Calculated properties

TiV3Ga2C2 (space group P3m1) was studied in r2SCAN, where its ħω_max equals 89 meV. Within PBEsol+SOC, full-Heusler Ni<sub>2</sub>HfSn is found to have a ħω_max of 24 meV. B2 ScRh (space group Pm-3m) was studied in r2SCAN, where its ħω_max equals 41 meV. tantalum carbide (Ta<sub>4</sub>C<sub>3</sub>) (space group R3m) was studied in PBEsol+SOC, where its ħω_max equals 88 meV. Holes in the valence band of hafnium oxide (HfO<sub>2</sub>) (space group Pca2<sub>1</sub>) was studied in PBEsol on HSE06 bands+SOC, where its ħω_max equals 96 meV. the Ta-W compound TaW<sub>3</sub> (space group Immm) was studied in PBEsol+SOC, where its ħω_max equals 27 meV. Within r2SCAN, the Ba-In compound BaIn (space group Cmcm) is found to have a ħω_max of 15 meV. HoCo2Si2 (space group I4/mmm) was studied in r2SCAN, where its ħω_max equals 52 meV.